formula; case; functional; remark; result
monoclinic hafnium(IV) oxide; scandium–tungsten complex (Sc(Hf)–W(Hf)), global-minimum configuration found for each charge state; HSE06; "the supercell may bias an open shell's anisotropy; not checked against measurements"; "Fermi level above EV at which the stable charge state changes between +1 and 0, for a hydrostatic volume change of -1.5% 3.074 eV; Fermi level above EV at which the stable charge state changes between +1 and 0, for a hydrostatic volume change of +1.5% 3.041 eV; CTL (+1/0) referenced to the valence band edge, -2% in-plane biaxial strain on (001) 3.171 eV; CTL (+1/0) referenced to the valence band edge, +2% in-plane biaxial strain on (001) 3.013 eV; (+1/0) charge transition level above the VBM at -1% strain under uniaxial stress along [100] 3.081 eV; (+1/0) charge transition level above the VBM at +1% strain under uniaxial stress along [100] 3.010 eV"
gallium mononitride; arsenic–manganese complex (As(N)–Mn(Ga)), global-minimum configuration found for each charge state; HSE06; not checked against measurements; "Fermi level above EV at which the stable charge state changes between +1 and 0, for a hydrostatic volume change of -1.5% 1.167 eV; Fermi level above EV at which the stable charge state changes between +1 and 0, for a hydrostatic volume change of +1.5% 1.105 eV; CTL (+1/0) referenced to the valence band edge, -2% in-plane biaxial strain on (001) 1.233 eV; CTL (+1/0) referenced to the valence band edge, +2% in-plane biaxial strain on (001) 0.902 eV; (+1/0) charge transition level above the VBM at -1% strain under uniaxial stress along [100], most favorable defect orientation 1.153 eV; (+1/0) charge transition level above the VBM at +1% strain under uniaxial stress along [100], most favorable defect orientation 1.128 eV"